First-principles data

| formula | symmetry | case | method | remark | result |
|---|---|---|---|---|---|
| Al₂PtW | #123 | - | DFT (PBEsol) | - | θD from the mean sound velocity 360.9 K |
| MgAs₂O₆ | #162 | - | HSE12s | - | calculated band-gap energy 5.7 eV |
| Sn₃MgO₄ | #63 | - | MACE-MPA-0 (machine-learned potential) | - | mean atomic volume 18 Å3/atom |
| ZrPt2Ga | P63/mmc | - | PET-MAD-S 1.6 (machine-learned potential) | without LO-TO splitting | highest-frequency Γ mode without LO–TO splitting 212 cm⁻¹ |
| CuSiTe₃ | #148 | - | r2SCAN+D3(BJ) | - | calculated density 6.201 g cm⁻³; mean NN distance 2.516 Å; unit cell dimension a 6.776 Å; lattice parameter c 19.17 Å; average distance between Cu and its 6 nearest neighbours 2.745 Å |
| Zn₄MgS₃Se₂ | #160 | +2.4% axial strain in the [1-100] direction | r2SCAN meta-GGA | without LO-TO splitting | highest-frequency Γ mode without LO–TO splitting 382 cm⁻¹ |
| GaAgSeTe | #24 | constrained to the AgAlSeTe lattice | HSE06 hybrid DFT | - | calculated band-gap energy 1.3 eV |
| RuNb₂Ta₂ | #139 | - | PET-OMat-S (machine-learned potential) | - | mean atomic volume 17 Å3/atom |
| SnGe₂C₅ | #160 | - | DFT (PBEsol) | - | calculated band-gap energy 0.0 eV |
| Hf₄N | #221 | - | r2SCAN meta-GGA | - | density of electronic states g(E) within roughly 0.2 eV on either side of the Fermi level 0.841 states/eV per atom |
| TiTl₂Br₆ | #12 | - | MVS | - | average electron effective mass 2.01 m₀ |
| C2S (Ca₂SiO₄) | #15 | - | r2SCAN meta-GGA | without LO-TO splitting | highest-frequency Γ mode without LO–TO splitting 958 cm⁻¹ |